We ran rev-vdW-DF2//r2SCAN+rVV10 on the reaction O-[C3H9Si]* + Y(MeCp)3 → O-Y(MeCp)2* + [C3H9Si]MeCp (Y(MeCp)3 = tris(methylcyclopentadienyl)yttrium) at a full inhibitor layer of (dimethylamino)trimethylsilane (bound by SiMe3(NMe2) + H* → SiC3H9* + C2H7N; 2.5 per nm²), less one molecule per cell, on amorphous HfO2 with 6.7×10¹⁴ OH/cm² (1.19 nm² cell) (remark: not checked against measurements; a higher saddle may lie on the way; a spectator ligand has slipped on or left its metal; one patch of a glass that a learned potential made) and found that its E_TS − E(separated reactants) is 2.58 eV and its E_TS − E_IS, with the adsorbed state as initial state (IS) is 3.46 eV.